At the r2SCAN+rVV10 level, glaserite tripotassium sodium disulfate shows an elastic shear modulus of 26 GPa and a Young modulus of 65 GPa.

At the phonons at Γ and the response to a field (r2SCAN+rVV10) level, Cu2ZnGeTeS3 in Cm, #8 (temperature: 900, carriers: electrons, doping: 19) shows a total (electronic + ionic) dielectric constant passed to AMSET of 12.0 and an effective polar phonon energy of 33 meV.

At the HSE level, La3ScO6 in R-3, #148 shows an average volume per atom of 16.4 Å3/atom.

According to r²SCAN, ScAlCO in P6_3mc, #186 has a ΔE_f of -1.94 eV per atom.

According to a thermal average over PBEsol's bands (fitted to HSE06's), Ag2GaAlSe4 in I-4, #82 has an electron conductivity effective mass (HSE06) of 0.157 m₀.

According to r²SCAN, W2GeAs3 in P-4m2, #115 has a spin polarization of the current (negative for minority spin) of -8 %, a ħω_p (minimum over directions) of 2.56 eV, a free-carrier plasma frequency along the direction where it is highest of 4.52 eV, a product of bulk resistivity and electron mean free path of 15.2 10⁻¹⁶ Ω m², a ρ × λ (best axis) of 12.2 10⁻¹⁶ Ω m² and a ρ × λ (worst-case axis) of 30.0 10⁻¹⁶ Ω m².

According to r²SCAN, GdTa7O19 in P-6c2, #188 has a ΔE_f of -3.20 eV per atom.

At the r2SCAN+rVV10 level, In4Sb3P in I-42m, #121 shows an average volume per atom of 32.2 Å3/atom.

According to PBEsol+DMFT at 600 K, CuNi3O6 in P-1, #2 (double counting: following, bands: pbesol, kelvin: 600) has a change in resistivity ρ on lowering the assumed scattering rate from Γ to Γ/10 of 24 %, a paramagnetic PF (DMFT, 600 K) of 7.0 μW/(cm K²) and an electronic contribution to the thermal conductivity of the paramagnetic phase at 600 K (DMFT) of 3.5 W/m·K.

At the r²SCAN level, AgMgInTe3 in Cm shows a bulk modulus K of 39 GPa.

According to r²SCAN, CdWN2 in P6_3/mmc, #194 has a ΔE_f of -0.21 eV per atom.

According to rev-vdW-DF2, W3MoS8 in P-6m2, #187 has a ΔE_f of -0.91 eV per atom.

According to anisotropic Eliashberg theory in r2SCAN, V6RhCu in Pm-3 has an anisotropic Migdal–Eliashberg critical temperature T_c calculated with r²SCAN of 3.4 K.

At the r²SCAN level, Ag2BeSnS4 in I-42m, #121 shows an average volume per atom of 21.1 Å3/atom.

According to r2SCAN+U, A-site-ordered perovskite YCu3Mn4O12 in Im-3 has a max. atomic moment of 2.87 μ_B, a net magnetization of 0.61 T, an abs(P(E_F)) of 100 % and an E(lowest non-FM order) − E(FM) of -51 meV per magnetic atom. Experimentally, it has a saturation moment per atom of 0.47 μB (distorted perovskite, NaMn7O12 type, 4.2 K, magnetisation isotherms).

At the r²SCAN level, HfTi2Ge in Cmcm, #63 shows a bulk modulus K of 134 GPa.

At the r2SCAN+D4 level, ZrGeTe3 in Pnma shows a mass density of 5.61 g cm⁻³ and an energy above the convex hull of competing phases of 49 meV/atom.

At the r2SCAN+rVV10 level, the (2-10) surface of Ga5GeAs3Te in P1, #1 shows a γ_surf of 0.81 J/m2.

According to Meep, on r2SCAN+U with the gap of HSE06, TaV3O6 in R3 has a WGP extinction ratio at 193 nm of 28.0 dB and a wire-grid polarizer transmittance at 193 nm of 27 %.

According to r²SCAN, the (130) surface of zirconium digermanide (ZrGe2) in Cmcm, #63 has a γ_surf of 1.29 J/m2.

According to HSEsol, CsEr2Cu3Se5 in Cmcm, #63 (remark: 4f levels left out) has a calculated smallest valence-to-conduction band separation at the same k-point of 2.20 eV and a calculated E_g^SOC of 1.97 eV.

According to r2SCAN with the coupling to phonons, TiMoB2 in Amm2, #38 has a Sommerfeld coefficient γ (r2SCAN, SOC-corrected where applicable) of 1.81 mJ/(mol K²).

According to Boltzmann equation in r2SCAN, CuBeGaSe3 in Cm, #8 has a wave-like tunneling fraction of the lattice thermal conductivity at 300 K from the Boltzmann transport equation with r2SCAN of 0.66 %, a maximum-to-minimum directional phonon thermal conductivity ratio at 300 K from the r²SCAN functional of 1.33, a r2SCAN phonon thermal conductivity κ_ph in the direction of poorest heat conduction at 300 K of 9.16 W/m·K, a r2SCAN average phonon linewidth-to-frequency ratio at 300 K of 1.3 % and a Tr(κ_L)/3 at 300 K from DFT (r2SCAN) and the Boltzmann transport equation of 10.59 W/m·K.

According to linear response in r2SCAN, CaPd3Si2 in C2/m, #12 has an electron-phonon coupling constant λ of 0.34.